First-principles data

Crystal  Symmetry  Case  Method  Remark  Result
p(2×2) asymmetric-dimer model of clean Si(100)  -  one impact of a neutral 75 eV Ar atom, incident along the normal, on a line that passes 1.79 Å from Si at the top and 0.84 Å from Si 1.4 Å below the top, slab at 0 K  r2SCAN molecular dynamics  the slab is thin for this impact; one trajectory, not a mean  kinetic energy of the atoms that stay (at the run's end, after 579 fs) 12.57 eV; gain in potential energy (at the run's end, after 579 fs) 26.33 eV; energy carried off by the damping that stands for the surrounding solid (at the run's end, after 579 fs) 33.57 eV
trimolybdenum silicide  Pm-3n  vacancy-mediated osmium diffusion, on Mo's site, paired with a vacancy of Mo  r2SCAN meta-GGA  this method missed its lab check; an upper bound  activation energy of diffusion at a fixed vacancy concentration 2.61 eV
the aqueous oxidation of the Si-Ge bond of Si(GeH3)(SiH3)(OH)-GeH3 (a cluster model of SiGe) by peracetic acid  -  3 further explicit waters, etchant at 1 mol/L, an alternative to the lowest path found, one-step oxidation  ωB97M-V/SMD//B3LYP-D4  this method missed its lab check; a structure keeps a stray imaginary mode; ωB97M-V's barriers for Ge and SiGe are far above those from measured etch rates  Gibbs energy barrier at 25 °C (largest rise from the reactants or any minimum reached first) 96.9 kJ/mol
V_O–2H complex near the interface of a-Al2O3 on a-SiO2  -  0.5 Å into the amorphous SiO2 from interface 1  r2SCAN meta-GGA  one site in one model; a metastable level in HSE06; the passivant doesn't stay bonded at the defect; a nearby site is lower; a lower state of another sort isn't counted; the same calculation in HSE06 missed its lab check  transition level above valence band of amorphous Al2O3 (+1/0) 0.16 eV
niobium monocarbide  Fm-3m  vacancy-mediated palladium diffusion, on Nb's site, paired with a vacancy of Nb  optB86b-vdW on r2SCAN geometries  not checked against measurements; activation energies built on it missed their lab check  migration barrier (in all three dimensions) 4.11 eV; top of the highest hop in which the guest moves (above the lowest guest-vacancy pair) 4.11 eV
HfO2 in the polar orthorhombic Pca2_1 structure with Mg replacing 3.12% of the cations and O vacancies on 1.56% (compensating) and 3.12% (uncompensated) of the O sites  -  stress-free, one quasi-random Hf31MgO61 cell, single domain, axis 1 the long one and 3 along the polarization as counted from fluorite  r2SCAN+rVV10  not checked against measurements  elastic constant C44 90 GPa; elastic constant C55 87 GPa; elastic constant C66 126 GPa
adsorbate-free Cu(100) surface  -  ordered monolayer of the thiol C6HF5S (R-SH → RS* + ½ H2, R = pentafluorophenyl), 3.94 molecules per nm², 2 per cell  rev-vdW-DF2  this kind of calculation missed its lab check; without the metal adatoms that real thiolates bind; such changes were mostly too negative  change in work function on coating 0.38 eV
polar orthorhombic (Pca21) HfO2 with Ca on 6.25% of the cation sites and Nb on 12.5% of the cation sites  -  stress-free, one quasi-random Hf26Nb4Ca2O64 cell, uniform polarization reversal with oxygen crossing the cation planes, through Pbcm  HSE06 on r2SCAN+rVV10 geometries  not checked against measurements  switching barrier 173.1 meV per formula unit